DFT results

[HSE06+D3(BJ)] S vacancy with added Cl near the interface of amorphous Al2O3 on monolayer MoS2, 1.5 Å inside the MoS2 monolayer, measured from interface 1 (remark: one site in one model; this method missed its lab check): Fermi contact coupling of 95Mo at the atom carrying the most spin, charge state -1 = 39.6 MHz